C7H4N3OTl (P-1) was studied in r²SCAN+rVV10, where its principal component of the electric field gradient at the thallium site equals 7.64 ×10²¹ V/m², its Tl-site field-gradient asymmetry parameter equals 0.59, its principal component of the electric field gradient at the oxygen site equals 19.6 ×10²¹ V/m², its O-site field-gradient asymmetry parameter equals 0.87, its size of the O NMR quadrupolar coupling C_Q equals 12.1 MHz and its highest NQR transition frequency for O equals 3.27 MHz.